MnGa2 (space group P4/mmm, No. 123), (001) surface plane
functional: r²SCAN
workfunction: 4.52 eV

MnTe (space group F-43m), (100) surface
functional: r²SCAN
γ_surf: 0.42 J m-2

Sr2CuSi (space group P21/m, No. 11)
functional: r²SCAN
calculated density: 3.80 g/cm^3
energy above the lowest-energy combination of other phases: 53 meV per atom
cohesive energy of the solid: 3.34 eV/atom
DOS(EF): 0.34 per eV per atom

Fe5Ge2 (space group C2/m, No. 12)
functional: r²SCAN
maximum atomic magnetic moment μ_max: 2.74 Bohr magnetons
volume magnetization μ0M: 1.75 T
magnitude of the spin polarization at the Fermi level: 38.7 %
lowest energy among non-FM spin configurations, referenced to FM: 73 meV per magnetic atom

Ti15VO24 (space group P1)
functional: r2SCAN+U
remark: the magnetic order is undecided
magnetic moment per atom: 0.00 μ_B/atom

GaAlSeS2 (space group Cmc21)
functional: HSE06+D3
calculated band gap: 3.02 eV

Ta3Ga2 (space group P4/mbm, No. 127), (201) surface plane
functional: r²SCAN
workfunction: 4.64 eV

BaCaPt8B2 (space group P6/mmm)
functional: r²SCAN
V/N: 16.7 A^3/atom

Ga2IrO6 (space group P42/mnm), double counting: following, bands: pbesol, kelvin: 600
functional: PBEsol+DMFT at 600 K
magnetic-ion PDOS normalized to the total DOS at the poorer DMFT gap edge (0 when the gap is absent or determined by a wide band): 0.00 %

chi-WCo3, (10-11) surface plane
functional: r²SCAN
workfunction: 4.67 eV

Rb2Te (space group P63/mmc, No. 194), (0001) surface plane
functional: r²SCAN
E_vac − E_VBM: 3.15 eV
measured: Rb2Te (phase not stated): ionisation energy 3.7 eV (photoemission threshold)

ErPt3Ga2 (space group P63/mmc)
functional: r²SCAN
enthalpy of formation: -1.05 eV/atom

Cs2RbAu3As2 (space group R-3m, No. 166)
functional: HSE06
calculated band gap: 1.82 eV

LiCaSb (space group Pnma), (100) surface
functional: r2SCAN+rVV10
γ_surf: 0.89 J m-2

Mg2Pt3O8 (space group P63mc, No. 186)
functional: r²SCAN
bulk modulus B: 145 GPa

Y3Ni2Si2 (space group Immm)
functional: r²SCAN
magnetic moment per atom: 0.00 μ_B/atom

Li2Sr3Sc2O5S2 (space group I4/mmm, No. 139), (101) surface plane
functional: r²SCAN
γ_surf: 1.01 J m-2

Mn2CoSi (space group I-4m2, No. 119)
functional: PBEsol+DMFT at 600 K with a fixed double counting
magnetic-ion PDOS normalized to the total DOS at the poorer DMFT gap edge (0 when the gap is absent or determined by a wide band): 0.00 %
site-averaged persistent magnetic moment μ_Mn in DMFT: 1.92 Bohr magnetons

Ti3C2N (space group P-3m1, No. 164)
functional: r²SCAN
calculated band gap: 0.00 eV

Ag2MgSnS4 (space group P-42m, No. 111)
functional: r²SCAN
enthalpy of formation: -0.65 eV/atom

Fe3Al2B2 (space group Cmmm, No. 65)
functional: r2SCAN+DMFT at 600 K with a fixed double counting, paramagnetic
DMFT spectral gap in the paramagnetic state: 0.0 eV
instantaneous local moment from dynamical mean-field theory: 1.75 Bohr magnetons
long-lived local magnetic moment (DMFT): 0.58 Bohr magnetons

Tm5In2Bi2 (space group Cmce, No. 64)
functional: r²SCAN
enthalpy of formation: -0.77 eV/atom

LiAu4F5 (space group I4), (100) surface
functional: r2SCAN+rVV10
remark: perhaps lowered by a distortion
γ_surf: 0.46 J m-2

Mn5O8 (space group C2/m, No. 12)
functional: r2SCAN+U+rVV10
bulk modulus B: 163 GPa

Fe3Ge (space group Pm-3m)
functional: PBEsol+DMFT at 600 K with a fixed double counting, paramagnetic
DMFT spectral gap in the paramagnetic state: 0.0 eV
ratio of the DMFT effective mass to the band mass: 4.52
γ_DMFT per f.u.: 133.1 mJ/(mol K²)
largest equal-time local moment along one axis in DMFT: 2.30 Bohr magnetons
max. long-lived local moment mz (DMFT, PM phase): 1.72 Bohr magnetons

Rh2ZrGa (space group I4/mmm)
functional: the RPA on a reaction (on r2SCAN's orbitals)
RPA reaction energy for release of solid Ga: 1.22 eV per Ga atom

Na2BaTa2O7 (space group I4/mmm, No. 139)
functional: the RPA on formation and cohesion (on r2SCAN's orbitals)
atomisation energy per atom within the random phase approximation (RPA): 6.02 eV/atom
RPA formation energy: -2.928 eV/atom

Dy3AsS2 (space group Immm)
functional: r²SCAN
V/N: 22.1 A^3/atom

alpha-TeO2
functional: diffusion Monte Carlo on cohesion (with LDA's fixed nodes, against r2SCAN)
diffusion Monte Carlo correction to the cohesive energy: -0.22 eV/atom

Tl2Te3 (space group C2/c, No. 15)
functional: r²SCAN
elastic shear modulus: 9 GPa
Young's modulus: 23 GPa

Cs2Pb2O3 (space group I213)
functional: r2SCAN+rVV10
calculated density: 6.63 g/cm^3
energy above the lowest-energy combination of other phases: -48 meV per atom
cohesive energy of the solid: 3.76 eV/atom

CaCu2Se2 (space group P-3m1, No. 164)
functional: HSE06
calculated lowest direct bandgap: 1.87 eV